Calculated properties

formula	system	theory	remark	isotropic hyperfine parameter a for ²⁷Al [MHz]	²⁷Al anisotropic hyperfine constant b (A∥ = a + 2b) [MHz]
sapphire (aluminum oxide)	V_Al-Si_Al, charge +1, spin 3/2, about C3 symmetry, nucleus: Al with 6 O at 1.80 to 2.07 Å, 1.94 Å from the atom with the most spin, mean of 3 alike	HSE06 hybrid DFT	the ground state is unsure; the isotropic part lacks core polarization	-5.47	0.47